When C10H4Br4N2 (Cc, No. 9) is calculated with r2SCAN+D3(BJ), the direction-averaged hole mass m_h (harmonic mean) is 5.866 m0.
We ran r²SCAN on CdZn4Se4Te (R3m) (remark: doubtful: the gap is so narrow that the bands may be inverted) and found that its direction-averaged hole mass m_h (harmonic mean) is 0.269 m0.
Experiment gives unstrained CdIn2S4 (Fd-3m) a hole mass of 0.3 m_e. We ran vdW-DF-C09 on CdIn2S4 (R-3m, No. 166) (same cell size and shape as CdBi2S4) and found that its direction-averaged hole mass m_h (harmonic mean) is 1.239 m0.
When Al2SiO5 (Pnnm) (+1.8% shear strain between [100] and [001]) is calculated with PBEsol, the direction-averaged hole mass m_h (harmonic mean) is 3.068 m0, the E_strain is 0.847 meV/atom and the shear stress τ is 1.409 GPa.